GeBiSbSe4 in R3m, sheet, 1 layer
functional: rev-vdW-DF2
remark: doubtful
electron affinity χ: 5.85 eV

2H-WTe2 in P63/mmc, sheet, 2 layers
functional: r²SCAN
electron affinity χ: 3.63 eV

PbSbO2Br in I4mm, (100) surface, 5.9 Å film
functional: HSE06@PBE
electron affinity χ: 3.93 eV

TiO2, (001) film, about 14 Å thick
functional: LDA
electron affinity χ: 4.37 eV